β-Si3N4(0001) with 6.0 NH2 and 6.0 NH per nm², etch step (*N)2(*NH)SiF + HF(g) + NH3(g) → (*N)2SiF2···*NH2 + NH3(g) (HF adding across the Si-N back bond (to *NH), with NH3 as the proton's relay), 1.50 nm² cell
functional: HSE06-D3(BJ)//r2SCAN+rVV10
remark: r2SCAN+rVV10 missed its lab check on barriers
intrinsic activation energy (relative to the adsorbed reactant): 1.71 eV
ETS − E_separated reactants: 0.50 eV
ETS − E_intermediate for the reverse step: 0.89 eV
overall barrier including desorption (largest rise from any state to a later one): 1.71 eV

SiO2(101) surface in the α-cristobalite phase with a silanol number of 4.9 OH/nm² (single silanols), etch step (*O)SiF(CH3)2 + HF(g) + H2O(g) → *OH + H2O(g) + SiF2(CH3)2(g) (HF breaking the last Si-O back bond, with H2O as the proton's relay), in-plane cell area of 1.63 nm²
functional: r2SCAN+rVV10
remark: this method missed its lab check on barriers
energy barrier from the adsorbed reactants to the transition state: 0.82 eV
energy of the transition state with respect to the infinitely separated reactants: -0.59 eV
energy barrier for the back reaction from the adsorbed product complex: 0.72 eV
overall energy barrier (largest increase from any state to a subsequent one, including desorption): 1.35 eV

H/Ge(100)-(2×1) with H-Ge-Ge-H dimers, etch step (*Ge)2GeI2 → the surface without it + GeI2(g) (GeI2 leaving; once the site has reacted with 1 HI), in-plane cell area of 1.28 nm²
functional: RPBE//r2SCAN+rVV10
remark: r2SCAN+rVV10 missed its lab check on barriers; the saddle may be that of another motion
activation energy: 0.53 eV
energy barrier for the back reaction from the adsorbed product complex: -0.16 eV
overall energy barrier (largest increase from any state to a subsequent one, including desorption): 0.69 eV

silicon (110) passivated with hydrogen except at the sites involved, reaction GeCl3* + H* → GeCl2* + HCl(g) (elimination from an adsorbed fragment; the group's Cl leaves with the other site's H, and its Ge atom bonds to that site) at two bonded surface atoms (Ge-GeCl3 and Ge-H), simulation cell of area 1.25 nm²
functional: r2SCAN+rVV10
remark: not checked against measurements; the saddle may be that of another motion
activation energy: 2.04 eV
back-reaction barrier from the surface-bound products: 0.23 eV
overall energy barrier including desorption (largest rise from any state to a subsequent one): 2.06 eV

hydroxylated α-Al2O3(0001), with 15.3 bridging OH per nm², reaction O-H* + Nb(OEt)5 → O-Nb(OEt)4* + EtOH (first ligand exchange), 1.37 nm² cell
functional: r2SCAN+rVV10
remark: this method missed its lab check on barriers
Ea (from the adsorbed state): 0.58 eV
barrier height measured from the separated reactants: -1.45 eV
back-reaction barrier from the surface-bound products: 0.54 eV

chlorine-terminated Si(111) surface, reaction SiH4(g) + Cl* → SiH3* + HCl(g) (exchange with a surface group; the two bonds swap partners) at a surface Si atom, simulation cell of area 1.15 nm²
functional: HSE06-D3(BJ)//r2SCAN+rVV10 with a ωB97M-V cluster correction
remark: not checked against measurements; a lower path may exist
Ea (from the adsorbed state): 4.40 eV
barrier height measured from the separated reactants: 4.23 eV
back-reaction barrier from the surface-bound products: 3.75 eV
overall energy barrier including desorption (largest rise from any state to a subsequent one): 4.40 eV